First-principles data

gaseous Ti(NMe2)3(SMe), name: tris(dimethylamido)(methanethiolato)titanium
functional: ωB97X-D3(BJ)
largest N-Ti-S angle: 113 degrees